DFT results

Compound; Space group; System; Method; Remark; Principal component of A(¹⁷O) with the smallest absolute value [MHz]; ¹⁷O principal hyperfine coupling constant (middle by magnitude) [MHz]; Largest-magnitude principal value of the ¹⁷O hyperfine tensor [MHz]; Core-polarization contribution to the ¹⁷O isotropic hyperfine coupling constant [MHz]
o-HfO₂; Pca2₁, #29; fluorine incorporated on the oxygen sublattice next to carbon incorporated on the oxygen sublattice, charge 0, spin 1/2, on the O site with 3 Hf at a mean 2.10 Å and the O site with 4 Hf at a mean 2.18 Å, about C1 symmetry, nucleus: O with 3 Hf at 2.01 to 2.17 Å, 2.82 Å from the atom with the most spin; HSE; "this charge is never the stable one; the electron may be partly the host's own"; -4.76; -4.89; -13.9; 2.28